Simulation summary

Task: estimate the PBE0-D3(BJ) result for the gas-phase reaction ScF2 → ScF + F.
Answer: r(Sc-F), leaving ligand, reactant geometry 1.822 Å, total Wiberg-Mayer bond index to the leaving ligand 0.84, relaxed force constant (1/compliance constant) of the scissile bond 365 N/m, net charge on the dissociating ligand in the undissociated reactant from Bader analysis -0.74 e and vertical electronic dissociation energy (unrelaxed fragments) 628 kJ/mol